rhombohedral perovskite lanthanum aluminate, Li interstitial defect, with the pure elements as reservoirs by rev-vdW-DF2 with HSE06 band edges (remark: a lower state may be missing; not checked against measurements) → formation energy with Fermi level in mid gap 1.45 eV, most stable charge with Fermi level in mid gap 1 e
ZnInGaO4 [R3m], Rh on In's site, ordered model, neutral, 1e20 defects/cm³, averaged over directions by r2SCAN + T-matrix and Boltzmann transport (remark: this method missed its lab check; the real, disordered material conducts heat much less well) → lattice thermal conductivity at 300 K (free paths limited by boundaries to 20 nm) 5.47 W/(m K), lattice thermal conductivity at 300 K (free paths limited by boundaries to 100 nm) 9.73 W/(m K), lattice thermal conductivity at 300 K (free paths limited by boundaries to 1000 nm) 16.4 W/(m K)
a shorted capacitor of wurtzite AlN (0001) between Ti-ended TiN(111) electrodes, 8 cation planes thick, rock-salt TiN strained to fit the film, abrupt single-domain model, with 1/3 N added for each outermost cation at its top interface, polarized toward the top interface by TASK on r2SCAN+rVV10 geometries (remark: the same calculation in HSE06 missed its lab check) → electron barrier (interface that the polarization points away from) 2.73 eV, electron barrier (interface that the polarization points toward) 3.75 eV, hole barrier (interface that the polarization points away from) 3.31 eV, hole barrier (interface that the polarization points toward) 2.29 eV
HCOO adsorbed on Ru(10-15) precovered with 2,4-dimethylpentadienyl at 1.2 per nm², 1.69 nm² cell, dmpd: 2,4-dimethylpentadienyl by rev-vdW-DF2 → shortest bond from adsorbate O to surface Ru 2.09 Å, O-C bond length within the adsorbate 1.27 Å, C-H bond length within the adsorbate 1.11 Å